First-principles data

Ta3Ti2Tl3 (Amm2)
functional: r2SCAN
remark: doubtful: it includes the strain energy of another functional's geometry
ΔE_mix vs. Cmmm Ti5Tl3 and Cmmm Ta5Tl3: 38.84 meV atom⁻¹